Calculated properties

Task: estimate the DFT-LDA result for a (001) surface slab of Ti4Nb2Mo (approximately 12 Å in thickness, {11-20}-oriented with respect to the parent hexagonal axes).
Answer: work function 4.2 eV

Task: estimate the hybrid DFT (HSE06) result for the (001) surface of V (space group Pm-3n) (4.1 Å film).
Answer: work function 4.2 eV
Experimentally, V (bcc, Im-3m) has a work function of 4.11 eV (photoelectric).

Q: What does mBEEF give for the (110) Heusler ScPd2Al surface (6.7 Å thick film)?
A: The work function is 4.2 eV.

Task: estimate the r2SCAN+SOC result for the (10-10) CaScSe2 surface (space group R-3m) (5.7 Å thick film).
Answer: work function 3.4 eV

Q: What does DFT (r2SCAN) give for the (001) ζ-Fe2N-type CV2 surface (12.5 Å thick film)?
A: The work function is 3.3 eV.

Task: estimate the DFT (PBEsol) result for a (010) surface slab of La6AgIn5 (roughly 8 Å in thickness, a {110} face of the cubic parent, outermost indium substituted with gallium).
Answer: work function 3.3 eV

Task: estimate the hybrid DFT (HSE06) result for the (100) Zr3Al2 surface (space group P4_2/mnm) (15.2 Å thick film).
Answer: work function 3.6 eV

Task: estimate the DFT (PBEsol) result for the (100) Ta4WC5 surface (space group C2/m) (13.5 Å thick film).
Answer: work function 4.3 eV

Task: estimate the rev-vdW-DF2 result for a (110) film of NbVMn2 (about 10 Å thick, with Re for the outermost Mn).
Answer: work function 5.2 eV

Task: estimate the DFT (PBEsol) result for the (110) Nb8Au surface (space group I4/mmm) (20.5 Å thick film).
Answer: work function 4.6 eV

Q: What does DFT-LDA give for the (100) surface of CoAu2Zn5 (space group I4/mmm) (5.9 Å film)?
A: The work function is 4.6 eV.

Task: estimate the DFT (PBEsol) result for the (001) BaRhIn2 surface (space group Cmcm) (16.0 Å thick film).
Answer: work function 3.7 eV

Q: What does DFT (r2SCAN) give for a (001) surface slab of ScPdIn2 (~11 Å thick, indexed on the ordered crystal's axes, outermost In replaced by Sn)?
A: The work function is 4.5 eV.

Q: What does N12 give for the (11-20) Nb3MoAl2C2 surface (space group P3m1) (7.7 Å thick film)?
A: The work function is 3.4 eV.

Task: estimate the hybrid DFT (HSE06) result for the (100) ZrAg5 surface (space group C2/m) (13.1 Å thick film).
Answer: work function 4.3 eV

Q: What does MS-PBEl give for a substitutional Sn impurity at the Bi site (Sn_Bi) in a sheet of CuZnBi (sublattice concentration 1/8) (remark: doubtful)?
A: The work function is 3.9 eV.

Q: What does r2SCAN+D3(BJ) give for the (100) Cu8Al3 surface (space group C2/m) (4.0 Å thick film)?
A: The work function is 4.5 eV.

Task: estimate the DFT (PBEsol) result for the (010) Ba2Ir2BGe2 surface (space group C2/m) (8.6 Å thick film).
Answer: work function 3.6 eV

Q: What does DFT-LDA give for the (001) ZrMoSi surface (space group Pnma) (16.3 Å thick film)?
A: The work function is 4.3 eV.

Q: What does DFT (PBEsol) give for a (010) surface slab of VMo2 (film thickness ~11 Å, {110}-oriented with respect to the parent cubic axes)?
A: The work function is 4.7 eV.

Q: What does vdW-DF give for the (001) Mg2GaAl2 surface (space group P2/m) (13.8 Å thick film)?
A: The work function is 4.0 eV.

Task: estimate the HISS result for the (100) LaCu3P2 surface (space group C2/m) (19.8 Å thick film).
Answer: work function 3.5 eV

Task: estimate the DFT (r2SCAN) result for the (11-20) surface of PtNi3 (space group R-3m) (7.8 Å film).
Answer: work function 4.5 eV

Task: estimate the DFT-LDA result for the (100) surface of PdPtGe (space group I-4m2) (4.0 Å film).
Answer: work function 5.2 eV